Computed values

crystal; symmetry; system; method; remark; result
In2O; Pn-3m; -; optB88-vdW+U; -; electronic DOS in a window of about ±0.2 eV centered on the Fermi energy 0.584 states/eV per atom
CdZnO2; P3m1; at 20 GPa; PBE+U; without LO-TO splitting; highest phonon wavenumber at q = 0 (without LO–TO splitting) 652 cm^-1